an O vacancy near the interface of amorphous Al2O3 on β-Ga2O3(-201), 1.4 Å into the amorphous Al2O3 from interface 1, total charge +1, reaction: H in the O vacancy → the vacancy + H on a nearby anion
functional: r2SCAN + harmonic transition-state theory
remark: one path at one site in one model; the products have a lower arrangement; only H's modes are counted; no tunnelling; not checked against measurements
kinetic isotope effect on the reverse rate, hydrogen over deuterium (at 125 °C): 5.0
kinetic isotope effect on the reverse rate, hydrogen over deuterium (at 400 °C): 2.7

Rh in #225, Ta_Rh at the (111) CTB
functional: r2SCAN meta-GGA
Bader charge of Ta (on the site nearest the fault plane): 1.61 e
distance from Ta to its nearest atom (on the site nearest the fault plane): 2.683 Å
Bader charge of Ta (far from the fault): 1.62 e
distance from Ta to its nearest atom (far from the fault): 2.681 Å
relaxation volume (far from the fault): 3.5 Å³

slab model of the monoclinic HfO2 (010) surface (P21/c, free-standing, 6 cation layers), replacement of 3 O by 2 N at an areal density of 1 per 26 Å² on each face
functional: r2SCAN+rVV10
remark: not checked against measurements
change from the bulk in the spacing between cation layers 1 and 2 (counted from the surface, mean of both faces): -5.7 %
change from the bulk in the spacing between cation layers 2 and 3 (counted from the surface, mean of both faces): 0.5 %
change from the bulk in the spacing between cation layers 3 and 4 (counted from the surface, mean of both faces): 0.0 %

Ir in #225, substrate-free layer, 1.09 nm thick, parallel to the (110) plane, 8 atomic layers thick, top surface covered by an ordered fluorine overlayer at 9.5 atoms nm⁻², T = 300 K, current ∥ [001]
functional: PBEsol + non-self-consistent spin-orbit coupling on rescaled r2SCAN geometries
remark: not checked against measurements; functionals differ widely on its moments; for the clean film: a lower magnetic state may have been missed
ratio to the clean film's ballistic conductance (along the same crystal direction): 0.809

InAl7N8 in Cm, Mn on Al's site, an ordered alloy, on the 4b site with 4 N neighbours at a mean 1.90 Å
functional: HSE06 hybrid DFT
remark: this method missed its lab check on levels
zero phonon line (electron capture at charge 0): 2.35 eV
relaxation energy (electron capture at charge 0): 0.82 eV
mean phonon energy (electron capture at charge 0): 84 meV
lower bound on the Huang Rhys factor (electron capture at charge 0): 9.7
classical barrier to nonradiative capture (electron capture at charge 0): 0.72 eV
emission peak if radiative (electron capture at charge 0): 1.54 eV

amorphous indium gallium zinc oxide with an atomic ratio of In:Ga:Zn = 10:1:1, O atom (bonded to 3 In and 1 Ga; to 2 In and 1 Ga without the defect; 3.50 Å from the defect) at an O vacancy holding two H (charge 0; as two H on metals; the missing O was bonded to 2 In, 1 Ga and 1 Zn; nearest metals Ga at 2.2 Å, Zn at 2.2 Å, In at 2.2 Å, In at 2.3 Å and In at 3.6 Å)
functional: HSE06 on r2SCAN geometries
remark: such values missed their lab check; a learned potential made the glass
quadrupole coupling C_Q of ¹⁷O: 3.45 MHz

α-cristobalite SiO2(101) with 4.9 single silanols per nm², etch step (*NH)2(*O)SiF + HF(g) → (*NH)(*O)SiF2···*NH2 (HF adding across the Si-N back bond; NH in place of two of the site's O neighbours), 1.63 nm² cell
functional: transition-state theory on HSE06-D3(BJ)//r2SCAN+rVV10
remark: r2SCAN+rVV10 missed its lab check on barriers; a lower path may exist
log10 of the rate of crossing the barrier in s⁻¹ (from the gas at 1 Torr, per free site, 25 °C): -5.0
log10 of the rate of crossing the barrier in s⁻¹ (from the gas at 1 Torr, per free site, 250 °C): -1.9
log10 of the rate of crossing the barrier in s⁻¹ (from the gas at 1 Torr, per free site, 600 °C): -0.2
log10 of the rate constant of crossing the barrier in s⁻¹ (from the adsorbed state, 25 °C): -2.6
log10 of the rate constant of crossing the barrier in s⁻¹ (from the adsorbed state, 250 °C): 4.0
log10 of the rate constant of crossing the barrier in s⁻¹ (from the adsorbed state, 600 °C): 7.5

bare Cu(111), ordered monolayer of the thiol C12H23F3S (R-SH → RS* + ½ H2, R = 12,12,12-trifluorododecyl), 3.64 molecules per nm², 1 per cell
functional: rev-vdW-DF2
remark: not checked against measurements; without the metal adatoms that real thiolates bind
reaction energy per molecule (from the uncoated surface and the gas, negative if favourable): -2.10 eV
reaction energy per area (from the uncoated surface and the gas, negative if favourable): -7.7 eV/nm²

gaseous Ta(O)Me3, name: trimethyloxotantalum
functional: ωB97M-V//ωB97X-D3(BJ)
C 2p share of the orbital emptied by vertical ionization: 63 %
Ta 5d share of the orbital emptied by vertical ionization: 17 %
O 2p share of the orbital emptied by vertical ionization: 10 %
root-mean-square radius of the orbital emptied by vertical ionization: 1.9 Å

layer-ordered wurtzite AlN with all dopants in every second basal plane (Mg on 12.5% and Zr on 12.5% of all cation sites), fully relaxed Al36Mg6Zr6N48 supercell
functional: DFT (PBEsol)
remark: the same calculation in r2SCAN+rVV10 missed its lab check
electromechanical coupling kt²: 11.5 %

clean (0001) surface of ruthenium, reaction Ru(EtCp)(NC4H4) → Ru(EtCp)* + NC4H4* (Ru(EtCp)(NC4H4) = (ethylcyclopentadienyl)(pyrrolyl)ruthenium) at a full inhibitor layer of acetic acid (bound by AcOH → C2H3O2* + ½ H2; 7.6 per nm²), less one molecule per cell,, 1.57 nm² supercell, gas pressure 10 Pa
functional: transition-state theory on rev-vdW-DF2//r2SCAN+rVV10
remark: not checked against measurements; a surface atom is drawn up, over an unknown barrier; an inhibitor lifts off the surface, over an unknown barrier; from a constrained structure, not a true saddle; includes a rearrangement of the surface; the inhibitors move aside, over an unknown barrier; with estimated vibrations
log10 of the rate constant of the reaction from the adsorbed state in s⁻¹ (250 °C): -56.1

gas-phase ion-pair formation e⁻ + ScH(NHMe)2 → Sc(NHMe)2⁺ + H⁻ + e⁻
functional: r2SCAN-D4//ωB97X-D3(BJ)
remark: not checked against measurements
thermochemical threshold energy at 0 K: 7.78 eV

TaP in #109, substrate-free layer, 1.71 nm thick, parallel to the (001) plane, 12 atomic layers thick, inequivalent surfaces, Ta termination on top
functional: r2SCAN meta-GGA
remark: magnetic here, unlike the bulk, perhaps spuriously
relaxed interlayer spacing (layers 1 and 2 from the top): 0.765 Å
relaxed interlayer spacing (layers 2 and 3 from the top): 1.933 Å
relaxed interlayer spacing (layers 3 and 4 from the top): 0.957 Å

Cu7Cd4As in Pnnm, r2SCAN structure, axes c < a < b
functional: r2SCAN + spin-orbit coupling
product ρλ of resistivity and mean free path (constant mean free path, along a): 19.0 ×10⁻¹⁶ Ω m²
product ρλ of resistivity and mean free path (constant mean free path, along b): 16.2 ×10⁻¹⁶ Ω m²
product ρλ of resistivity and mean free path (constant mean free path, along c): 17.2 ×10⁻¹⁶ Ω m²
product ρλ of resistivity and mean free path (constant mean free path, from the conductivity's mean over directions): 17.4 ×10⁻¹⁶ Ω m²

H-terminated Si0.5Ge0.5(100)-(2×1) (one H per dimer atom), reaction Ge-H* + Si2H6 → Ge-SiH3* + SiH4, cell footprint 1.22 nm²
functional: rev-vdW-DF2//r2SCAN+rVV10
remark: r2SCAN+rVV10 missed its lab check on barriers; one random arrangement of the alloy
activation barrier (from the adsorbed state): 2.03 eV
transition-state energy (relative to the separated reactants): 1.68 eV

Ti in #194, mode I cleavage on (0001), split where the atomic layer spacing is 2.32 Å
functional: r2SCAN meta-GGA
remark: not checked against measurements; in r2SCAN the structure is unstable, or nearly so, even before it's strained; r2SCAN probably overstates the clean faces' magnetism
relaxed work of separation (both faces together, in the 1×1 cell): 3.96 J/m²
rigid work of separation (both faces together, unrelaxed): 4.10 J/m²
peak traction (in rigid separation): 23.6 GPa
opening at the peak traction: 0.95 Å
rigid work of separation per broken bond: 0.64 eV